The reaction H2O(g) → OH* + H* (dissociative adsorption) at two atoms of one trimer (bare As and bare As) on clean (111)B surface of GaAs with 2×2 reconstruction (surface supercell of 1.66 nm²) was studied in rev-vdW-DF2//r2SCAN+rVV10 (remark: r2SCAN+rVV10 missed its lab check on barriers), where its activation barrier relative to the adsorbed state equals 2.33 eV, its ΔE_TS with reactants at infinite separation as reference equals 2.12 eV and its E_a,overall (largest energy increase from any state to a later one) equals 2.33 eV.